Compound & Space group & Case & Method & Remark & Result \\
\hline
TiVO4 & Pc & +2.25% biaxial strain in the (001) plane, other dimensions held & LDA & - & density of electronic states g(E) within roughly 0.4 eV on either side of the Fermi level 0.355 states/eV per atom; spin polarization near the Fermi level 75.93 %; largest on-site spin moment 0.903 μB \\
Cs₂AgBiCl₆ & Fm-3m, #225 & at 4 GPa & GGA-PBE & - & computed Eg^dir 2.721 eV \\
MnSnN₂ & P3m1, #156 & +1.5% biaxial strain in the (0001) plane & rev-vdW-DF2 & - & volume 15 A^3/atom \\
GaAlB₂As₄ & Pmm2, #25 & - & rVV10 & - & density ρ 3.801 g/cm3; nearest-neighbor distance averaged over all atoms 2.072 Å; lattice parameter a 3.691 Å; length of lattice vector b 7.457 Å; cell length c 6.634 Å; mean first-shell distance ⟨R⟩ for the As site 2.027 Å \\
WMo3N4 & Imm2 & -2.4% uniaxial strain along [001] & LDA & - & computed bandgap 0.0 eV \\
Sn₂C₅Si & P3m1, #156 & - & GGA-PBEsol & - & density of electronic states g(E) within roughly 0.2 eV on either side of the Fermi level 0.241 states/eV per atom \\
Ca₂TeSeO₆ & Pm, #6 & - & PW91 & - & computed Eg^dir 1.983 eV \\
PtPd₂NiSi₄ & Pm, #6 & - & LDA & - & density of electronic states g(E) within roughly 0.4 eV on either side of the Fermi level 0.282 states/eV per atom \\
Sn₆C₅Ge & P3m1, #156 & - & SevenNet-0 (machine-learned potential) & - & minimum optical phonon frequency ω_min at the Γ point (imaginary modes negative) 36.90 cm⁻¹ \\
Zr₅CuSn₃ & P6₃/mcm, #193 & -3% uniaxial strain along [11-20] & LAK & - & density of electronic states g(E) within roughly 0.4 eV on either side of the Fermi level 0.735 states/eV per atom; E_strain 11.48 meV/atom; σ (uniaxial, tension positive) -5.680 GPa \\
Sr₂SnS₄ & Ama2, #40 & - & rSCAN & doubtful: it includes the strain energy of another functional's geometry & E_f -1.6 eV per atom \\
cubic BaTiO3 & Pm-3m & - & AM05 & doubtful & direction-averaged hole mass mh (harmonic mean) 1.095 m₀ \\